{"formula": "β-silicon carbide", "case": "Ga_C, q = -1", "xc": "r²SCAN + T-matrix", "remark": "not checked against measurements; the defect's scattering is probably a little low; a weak resonance can come from the cell's size", "phonon-scattering resonance frequency f_res [THz]": 5.0}
{"formula": "indium nitride", "case": "Ga_In, neutral charge state", "xc": "PBEsol (partly with r²SCAN force constants) + T-matrix", "remark": "not checked against measurements; the host's gap nearly or wholly closes in this functional", "phonon-scattering resonance frequency f_res [THz]": 4.7}
{"formula": "silicon", "case": "B_Si, q = -1", "xc": "HSE06 (partly with r²SCAN force constants) + T-matrix", "remark": "not checked against measurements", "phonon-scattering resonance frequency f_res [THz]": 7.0}
{"formula": "diamond (carbon)", "case": "W_C, charge-neutral, N↑ − N↓ = 2", "xc": "HSE06 (partly with r²SCAN force constants) + T-matrix", "remark": "not checked against measurements; leaves out scattering by the defect's spin or reorientation; from a small supercell, whose images affect the defect strongly", "phonon-scattering resonance frequency f_res [THz]": 4.3}
{"formula": "gallium arsenide", "case": "C_Ga, charge state q = 0, spin S = 1/2", "xc": "HSE06 (partly with r²SCAN force constants) + T-matrix", "remark": "not checked against measurements; leaves out scattering by the defect's spin or reorientation; the change in the bonds probably reaches beyond the atoms calculated; from a small supercell, whose images affect the defect strongly", "phonon-scattering resonance frequency f_res [THz]": 3.6}
{"formula": "magnesium oxide", "case": "Bi_Mg, q = +1", "xc": "PBEsol (partly with r²SCAN force constants) + T-matrix", "remark": "not checked against measurements; the defect's scattering is probably a little low; a weak resonance can come from the cell's size", "phonon-scattering resonance frequency f_res [THz]": 3.1}
{"formula": "ZnInGaO4", "sg": "R3m", "case": "Er on In's site, ordered model, neutral", "xc": "HSE06 (partly with r²SCAN force constants) + T-matrix", "remark": "not checked against measurements; the real, disordered material conducts heat much less well", "phonon-scattering resonance frequency f_res [THz]": 1.9}
{"formula": "aluminum arsenide", "case": "B_As, q = -2", "xc": "HSE06 (partly with r²SCAN force constants) + T-matrix", "remark": "not checked against measurements; the defect's scattering is probably a little low; a weak resonance can come from the cell's size", "phonon-scattering resonance frequency f_res [THz]": 4.5}
{"formula": "beta-silicon nitride", "case": "Ge_Si, q = -2, Ge displaced from the lattice site on relaxation, similar to a vacancy–interstitial complex", "xc": "PBEsol (partly with r²SCAN force constants) + T-matrix", "remark": "not checked against measurements; the defect's scattering is probably a little low; a weak resonance can come from the cell's size; this method makes the pure crystal's conductivity far too high", "phonon-scattering resonance frequency f_res [THz]": 3.8}
{"formula": "zinc-blende AlP", "sg": "F-43m", "case": "Ta on Al's site, neutral, 2 unpaired electrons", "xc": "r²SCAN + T-matrix", "remark": "not checked against measurements; leaves out scattering by the defect's spin or reorientation", "phonon-scattering resonance frequency f_res [THz]": 2.1}
{"formula": "aluminum nitride", "case": "Ni_i, neutral charge state", "xc": "HSE06 (partly with r²SCAN force constants) + T-matrix", "remark": "not checked against measurements", "phonon-scattering resonance frequency f_res [THz]": 4.5}
{"formula": "cubic boron arsenide", "sg": "No. 216", "case": "Sb_B, q = +2", "xc": "PBEsol (partly with r²SCAN force constants) + T-matrix", "remark": "not checked against measurements; from a small supercell, whose images affect the defect strongly", "phonon-scattering resonance frequency f_res [THz]": 2.8}
{"formula": "indium arsenide", "case": "Ge_In, q = +1", "xc": "r²SCAN + T-matrix", "remark": "not checked against measurements; the defect's scattering is probably a little low; a weak resonance can come from the cell's size; the host's gap nearly or wholly closes in this functional", "phonon-scattering resonance frequency f_res [THz]": 2.4}
{"formula": "germanium", "case": "Rh_Ge, q = -1", "xc": "PBEsol (partly with r²SCAN force constants) + T-matrix", "remark": "not checked against measurements; rough, as its electronic state depends on the k-points; the host's gap nearly or wholly closes in this functional; the force constants are rough; sensitive to a small gap between the defect's levels", "phonon-scattering resonance frequency f_res [THz]": 0.69}
{"formula": "wurtzite ZnO", "sg": "P63mc", "case": "interstitial Cu, charge +1", "xc": "PBEsol (partly with r²SCAN force constants) + T-matrix", "remark": "not checked against measurements; the defect's scattering is probably a little low; a weak resonance can come from the cell's size", "phonon-scattering resonance frequency f_res [THz]": 1.6}
{"formula": "α-alumina", "case": "Se_O, neutral charge state", "xc": "PBEsol (partly with r²SCAN force constants) + T-matrix", "remark": "not checked against measurements", "phonon-scattering resonance frequency f_res [THz]": 3.7}
{"formula": "zinc-blende GeSi", "case": "Au_Si, ordered cell, defect charge -1", "xc": "r²SCAN + T-matrix", "remark": "not checked against measurements; rough, as its electronic state depends on the k-points; the real, disordered material conducts heat much less well; sensitive to a small gap between the defect's levels", "phonon-scattering resonance frequency f_res [THz]": 1.5}
{"formula": "aluminum antimonide", "case": "Mg_Al, q = -1", "xc": "PBEsol (partly with r²SCAN force constants) + T-matrix", "remark": "not checked against measurements; the defect's scattering is probably a little low; a weak resonance can come from the cell's size", "phonon-scattering resonance frequency f_res [THz]": 1.4}
{"formula": "indium phosphide", "case": "H_P, uncharged defect, hydrogen relaxed away from the ideal site, effectively an interstitial with an adjacent vacancy", "xc": "r²SCAN + T-matrix", "remark": "not checked against measurements", "phonon-scattering resonance frequency f_res [THz]": 3.0}
{"formula": "wurtzite BeO", "sg": "P63mc", "case": "Mg on Be's site, neutral", "xc": "HSE06 (partly with r²SCAN force constants) + T-matrix", "remark": "not checked against measurements", "phonon-scattering resonance frequency f_res [THz]": 6.5}
{"formula": "ZnTe", "sg": "F-43m", "case": "Cd on Zn's site, neutral", "xc": "PBEsol (partly with r²SCAN force constants) + T-matrix", "remark": "not checked against measurements; a lower structure may have been missed; this charge state may not be the stable one", "phonon-scattering resonance frequency f_res [THz]": 1.2}
{"formula": "cubic BN", "case": "Zn on B's site, charge -1", "xc": "PBEsol (partly with r²SCAN force constants) + T-matrix", "remark": "not checked against measurements; the defect's scattering is probably a little low; a weak resonance can come from the cell's size", "phonon-scattering resonance frequency f_res [THz]": 6.7}